Simulation summary

According to r²SCAN+rVV10, a free-standing (100) film of 6 cation layers cut from polar orthorhombic (Pca21) HfO2 (polar axis c, 1×2 cell, bare, doped with 1 Ta for Hf and 1 N for O per 51 Å² cell, dopants in the middle layers) (remark: not checked against measurements; the doped film is only metastable) has a solution energy, taking up monoclinic TaON and giving off monoclinic HfO2 of 0.572 eV per Ta and a magnitude of the doping-induced change in the vacuum-level step of 0.05 eV. At the HSE06 level, Ni on Ce's site in ceria (CeO2) in Fm-3m (remark: this charge state isn't settled) shows a d_NN(Ni–O) at q = +6 of 1.80 angstrom, a Ni off-site displacement, q = +6 of 1.20 angstrom, a d_NN(Ni–O) at q = +5 of 1.86 angstrom, a Ni off-site displacement, q = +5 of 1.05 angstrom, a d_NN(Ni–O) at q = +3 of 1.84 angstrom and a Ni off-site displacement, q = +3 of 1.11 angstrom. According to G0W0@ωB97X-D3(BJ)//ωB97X-D3(BJ), gaseous SCl2 (name: sulfur dichloride) (remark: not checked against measurements) has an ionization energy of occupied level 7, counted from the highest, degenerate levels grouped of 21.5 eV, an ionization energy of occupied level 8, counted from the highest, degenerate levels grouped of 26.2 eV and an ionization energy of occupied level 9, counted from the highest, degenerate levels grouped of 28.0 eV. According to r²SCAN+rVV10 + transition-state theory with a kT/h prefactor, a regular Al-O bond near the interface of amorphous Al2O3 on monolayer MoS2 (2.1 Å into the amorphous Al2O3 from interface 1, total charge 0, reaction: Al-O + H2 → Al-H + H-O) (remark: one path at one site in one model; may include a change elsewhere in the stack; the end differs between HSE06 and r2SCAN; not checked against measurements) has a log10(k_rev/s⁻¹) with zero-point energy correction at 125 °C of 7.7 and a log10(k_rev/s⁻¹) with zero-point energy correction at 400 °C of 10.1.